{"formula": "interstitial Se inside the layer of free-standing monolayer GaSe", "xc": "r2SCAN+rVV10 + SOC", "remark": "such values missed their lab check", "double donor level (2+/+) above E_v [eV]": -0.69, "double donor level (2+/+) below E_c [eV]": 3.26, "(+2/+1) charge transition level relative to the vacuum level [eV]": -6.75, "donor level (+/0) above E_v [eV]": -0.24, "donor ionization energy (+/0) [eV]": 2.81, "(+1/0) charge transition level relative to the vacuum level [eV]": -6.30}
{"formula": "zircon-type ZrSiO4", "case": "yttrium substituting for silicon (Y_Si)", "xc": "G0W0@r2SCAN + r2SCAN relaxation energies", "remark": "the carriers may be the host's own; a charge may not be stable; less sure for a partly filled d or f shell; the host's gap may be too narrow; the carriers probably lie mostly on the host's atoms; not converged with the cell's size; not checked against measurements", "triple donor level (3+/2+) above E_v [eV]": 0.69}
{"formula": "YAl3N4", "sg": "Cm", "case": "interstitial F, an ordered alloy", "xc": "DFT-HSE06", "remark": "a lower state may be missing; the guest may have taken a host atom's site; the host's gap may be too narrow; this method missed its lab check", "double donor level (2+/+) above E_v [eV]": 0.97, "double donor level (2+/+) below E_c [eV]": 2.77, "transition level (+/-) above E_v [eV]": 1.75, "transition level (+/-) below E_c [eV]": 1.99}
{"formula": "magnesium monoxide (MgO)", "case": "phosphorus substituting for oxygen (P_O)", "xc": "r2SCAN with HSE06 band edges", "remark": "the host's gap may be too narrow; this method missed its lab check", "donor level (+/0) above E_v [eV]": 2.32, "donor ionization energy (+/0) [eV]": 4.22, "acceptor ionization energy (0/-) [eV]": 3.34, "acceptor level (0/-) below E_c [eV]": 3.20}
{"formula": "monoclinic hafnium zirconate (HfZrO4)", "sg": "P21, #4", "case": "fluorine interstitial defect (F_i), ordered phase of the alloy", "xc": "DD-RSH-CAM", "remark": "a lower state may be missing; the guest may have taken a host atom's site; a charge may not be stable; the carriers may be the host's own; this method missed its lab check", "triple donor level (3+/2+) above E_v [eV]": 1.02, "triple donor level (3+/2+) below E_c [eV]": 5.72, "double donor level (2+/+) above E_v [eV]": 1.24, "double donor level (2+/+) below E_c [eV]": 5.50}
{"formula": "germanium (Ge)", "case": "substitutional silver impurity (Ag_Ge)", "expt.": "Ge (Fd-3m): defect level above the valence band 0.035 eV (for Ag, donor, +/0, substitutional, DLTS), defect level above the valence band 0.035 eV (for Ag, donor, +/0, DLTS), defect level below the conduction band 0.144 eV (for Ag, acceptor, 2-/3-, substitutional, DLTS), defect level below the conduction band 0.144 eV (for Ag, acceptor, 2-/3-, substitutional, not corrected for capture barrier, DLTS)", "xc": "DD-RSH-CAM", "remark": "an unsure finite-size correction; spin-orbit coupling matters here, and is left out; less sure for a partly filled d or f shell; a charge may not be stable; this method missed its lab check", "donor level (+/0) above E_v [eV]": 0.07, "donor ionization energy (+/0) [eV]": 0.64, "double acceptor level (-/2-) above E_v [eV]": 0.62, "double acceptor level (-/2-) below E_c [eV]": 0.09}
{"formula": "polar orthorhombic hafnium dioxide", "sg": "Pca21, #29", "case": "fluorine–hydrogen complex (F_O–H_i), lowest formation energy configuration for each q", "xc": "DD-r2SCAN", "remark": "the pair may not be bound; not checked against measurements", "transition level (2+/0) above E_v [eV]": 4.21, "pressure dependence of the (+2/0) level above E_V, d(E_T − E_V)/dP [meV/GPa]": 0, "pressure coefficient of the depth of the (+2/0) charge transition level below the conduction band edge [meV/GPa]": 11}
{"formula": "rhombohedral IGZO (ZnInGaO4)", "sg": "R3m, #160", "case": "bismuth substituting for gallium (Bi_Ga)", "xc": "DD-RSH-CAM", "remark": "spin-orbit coupling matters here, and is left out; the host's gap may be too wide", "double donor level (2+/+) above E_v [eV]": 2.37, "double donor level (2+/+) below E_c [eV]": 2.10, "donor level (+/0) above E_v [eV]": 2.68, "donor ionization energy (+/0) [eV]": 1.79}
{"formula": "β-trisilicon tetranitride", "case": "osmium substituting for silicon (Os_Si), total magnetic moment 0 μB for q = -2 and 1 μB for q = -3", "xc": "DD-r2SCAN", "remark": "one charge is never the lowest (negative U); the spin is unsure", "triple acceptor level (2-/3-) above E_v [eV]": 4.63, "triple acceptor level (2-/3-) below E_c [eV]": 2.32}
{"formula": "aluminium nitride (AlN)", "case": "rhenium substituting for aluminum (Re_Al)", "xc": "DD-RSH-CAM", "remark": "spin-orbit coupling matters here, and is left out; less sure for a partly filled d or f shell; a charge may not be stable", "triple acceptor level (2-/3-) above E_v [eV]": 6.31, "triple acceptor level (2-/3-) below E_c [eV]": 0.09}
{"formula": "tetragonal zirconium oxide", "case": "hydrogen interstitial defect (H_i)", "xc": "DFT-HSE06", "remark": "the host's gap may be too narrow", "transition level (+/-) above E_v [eV]": 4.11, "transition level (+/-) below E_c [eV]": 1.62}
{"formula": "P_In in free-standing monolayer InSe", "xc": "r2SCAN+rVV10", "remark": "such values missed their lab check", "double donor level (2+/+) above E_v [eV]": 0.14, "double donor level (2+/+) below E_c [eV]": 1.93, "(+2/+1) charge transition level relative to the vacuum level [eV]": -6.13, "donor level (+/0) above E_v [eV]": 0.42, "donor ionization energy (+/0) [eV]": 1.65, "(+1/0) charge transition level relative to the vacuum level [eV]": -5.85}
{"formula": "4H-carborundum", "case": "potassium substituting for silicon (K_Si), Wyckoff 2a site, 4-fold coordinated by C, mean neighbour distance 1.88 Å", "xc": "DD-RSH-CAM", "triple acceptor level (2-/3-) above E_v [eV]": 2.62, "triple acceptor level (2-/3-) below E_c [eV]": 0.72}
{"formula": "an adatom of Ti on free-standing monolayer 1T-SnSe2", "xc": "DFT-HSE06", "remark": "a shallow level, mostly set by the cell's size; depends on the cell's size; the same atoms are lower as another defect; such values missed their lab check", "donor level (+/0) above E_v [eV]": 1.05, "donor ionization energy (+/0) [eV]": 0.47, "(+1/0) charge transition level relative to the vacuum level [eV]": -5.53}
{"formula": "alpha-germanium(II) selenide", "case": "carbon interstitial defect (C_i)", "xc": "DFT-HSE06", "remark": "a charge may not be stable; a lower state may be missing; this method missed its lab check", "double donor level (2+/+) above E_v [eV]": 0.29, "double donor level (2+/+) below E_c [eV]": 1.06}
{"formula": "α-aluminium oxide", "case": "nitrogen substituting for oxygen (N_O), lowest formation energy configuration for each q", "xc": "DD-r2SCAN", "remark": "the spin is unsure; not checked against measurements", "donor level (+/0) above E_v [eV]": 1.99, "pressure dependence of the (+1/0) level above E_V, d(E_T − E_V)/dP [meV/GPa]": -7, "pressure coefficient of the depth of the (+1/0) charge transition level below the conduction band edge [meV/GPa]": 58}
{"formula": "Cu adatom on a freestanding 2H-MoS2 monolayer", "xc": "DFT-HSE06", "remark": "such values missed their lab check", "donor level (+/0) above E_v [eV]": 1.57, "donor ionization energy (+/0) [eV]": 0.65, "(+1/0) charge transition level relative to the vacuum level [eV]": -4.80}
{"formula": "adatom of H on free-standing monolayer WS2 (2H) under 2% biaxial compression", "xc": "r2SCAN+rVV10 + SOC", "remark": "the same atoms are lower as another defect; such values missed their lab check", "donor level (+/0) above E_v [eV]": 0.71, "donor ionization energy (+/0) [eV]": 1.05, "(+1/0) charge transition level relative to the vacuum level [eV]": -4.94}
{"formula": "zinc-blende cadmium(II) sulfide", "sg": "F-43m, #216", "case": "magnesium interstitial defect (Mg_i)", "xc": "DD-RSH-CAM + a hydrogenic model with r2SCAN's band mass", "remark": "a lower state may be missing; this method missed its lab check", "double donor level (2+/+) above E_v [eV]": 2.57, "double donor level (2+/+) below E_c [eV]": 0.11, "donor level (+/0) above E_v [eV]": 2.65, "donor ionization energy (+/0) [eV]": 0.03}
{"formula": "2H-molybdenum(IV) selenide", "case": "tin substituting for selenium (Sn_Se)", "xc": "DFT-HSE06", "acceptor ionization energy (0/-) [eV]": 0.62, "acceptor level (0/-) below E_c [eV]": 0.80, "double acceptor level (-/2-) above E_v [eV]": 0.99, "double acceptor level (-/2-) below E_c [eV]": 0.42}
{"formula": "B-Ta2O5", "sg": "C2/c", "case": "La on Ta's site", "xc": "DFT-HSE06", "remark": "less sure for a partly filled d or f shell; the carriers may be the host's own; a charge may not be stable; the host's gap is unsure", "transition level (4+/2+) above E_v [eV]": 0.75, "transition level (4+/2+) below E_c [eV]": 4.01}
{"formula": "rhombohedral YOF", "sg": "R-3m", "case": "interstitial As", "xc": "G0W0@r2SCAN + r2SCAN relaxation energies", "remark": "a lower state may be missing; the guest may have taken a host atom's site; an unsure finite-size correction; the host's gap may be too narrow; not converged with the cell's size; not checked against measurements", "transition level (5+/3+) above E_v [eV]": 1.56, "transition level (3+/+) above E_v [eV]": 3.88}
{"formula": "W adatom on a freestanding 2H-WTe2 monolayer", "xc": "DFT-HSE06", "remark": "the same atoms are lower as another defect; such values missed their lab check", "donor level (+/0) above E_v [eV]": 0.40, "donor ionization energy (+/0) [eV]": 1.12, "(+1/0) charge transition level relative to the vacuum level [eV]": -4.59}
{"formula": "isolated H adatom on an unsupported GaS monolayer", "xc": "dielectric-dependent range-separated hybrid r2SCAN", "remark": "the same atoms are lower as another defect; one charge is never the lowest in HSE06 (negative U); such values missed their lab check", "donor level (+/0) above E_v [eV]": 2.64, "donor ionization energy (+/0) [eV]": 1.65, "(+1/0) charge transition level relative to the vacuum level [eV]": -4.69, "acceptor ionization energy (0/-) [eV]": 2.61, "acceptor level (0/-) below E_c [eV]": 1.68, "(0/-1) charge transition level relative to the vacuum level [eV]": -4.73}
{"formula": "Mo-site Mg in free-standing 2H-MoTe2 single layer", "xc": "r2SCAN+rVV10 + SOC", "remark": "such values missed their lab check", "acceptor ionization energy (0/-) [eV]": 0.37, "acceptor level (0/-) below E_c [eV]": 0.66, "(0/-1) charge transition level relative to the vacuum level [eV]": -4.57, "double acceptor level (-/2-) above E_v [eV]": 1.25, "double acceptor level (-/2-) below E_c [eV]": -0.22, "(-1/-2) charge transition level relative to the vacuum level [eV]": -3.69}
{"formula": "alpha-quartz silicon(IV) oxide", "sg": "P3221, #154", "case": "gold substituting for silicon (Au_Si), total magnetic moment 0 μB for q = -1 and 1 μB for q = -2", "xc": "DFT-HSE06", "double acceptor level (-/2-) above E_v [eV]": 5.94, "double acceptor level (-/2-) below E_c [eV]": 1.88}
{"formula": "ceria (cerium(IV) oxide)", "case": "gallium substituting for cerium (Ga_Ce)", "xc": "DD-RSH-CAM", "remark": "r2SCAN misplaces the host's 4f levels; this method missed its lab check", "triple donor level (3+/2+) above E_v [eV]": 1.25, "triple donor level (3+/2+) below E_c [eV]": 3.89, "double donor level (2+/+) above E_v [eV]": 1.74, "double donor level (2+/+) below E_c [eV]": 3.40, "transition level (+/-) above E_v [eV]": 1.99, "transition level (+/-) below E_c [eV]": 3.14}
{"formula": "O at an interstitial site in a-In2O3", "case": "at a site where it rests at charge 0 as a peroxide ion, with O bonded to In at 2.18 Å, In at 2.49 Å, In at 2.54 Å, and O bonded to In at 2.11 Å, In at 2.36 Å, In at 2.45 Å", "xc": "DFT-r2SCAN", "remark": "a learned potential made the glass; not checked against measurements, and a related check on crystals missed; one site in one model", "transition level (0/2-) above E_v [eV]": 0.08}
{"formula": "tetragonal BaTiO3", "sg": "P4mm", "case": "Hf on Ba's site", "xc": "DD-RSH-CAM", "remark": "the perfect host is probably unstable at 0 K; spin-orbit coupling matters here, and is left out; less sure for a partly filled d or f shell", "double donor level (2+/+) above E_v [eV]": 3.63, "double donor level (2+/+) below E_c [eV]": 0.73}
{"formula": "zinc-blende SiGe", "sg": "F-43m, #216", "case": "cobalt interstitial defect (Co_i), ordered alloy, lowest-energy configuration for each charge state", "xc": "DFT-r2SCAN", "remark": "the spin is unsure; not checked against measurements", "donor level (+/0) above E_v [eV]": 0.70, "pressure dependence of the (+1/0) level above E_V, d(E_T − E_V)/dP [meV/GPa]": -2, "pressure coefficient of the depth of the (+1/0) charge transition level below the conduction band edge [meV/GPa]": -15}
{"formula": "O_S point defect in unsupported puckered 2D SnS", "xc": "DFT-HSE06", "remark": "the defect holds the carrier little better than the perfect sheet does; the carrier is lower when delocalised; one charge is never the lowest in HSE06 (negative U); such values missed their lab check", "acceptor ionization energy (0/-) [eV]": 2.42, "acceptor level (0/-) below E_c [eV]": -0.19, "(0/-1) charge transition level relative to the vacuum level [eV]": -2.79}
{"formula": "cubic scandium(III) oxide", "sg": "Ia-3, #206", "case": "fluorine–hydrogen complex (F_O–H_i), lowest formation energy configuration for each q", "xc": "DD-r2SCAN", "remark": "the pair may not be bound; not checked against measurements", "transition level (2+/0) above E_v [eV]": 4.00, "pressure dependence of the (+2/0) level above E_V, d(E_T − E_V)/dP [meV/GPa]": 0, "pressure coefficient of the depth of the (+2/0) charge transition level below the conduction band edge [meV/GPa]": 8}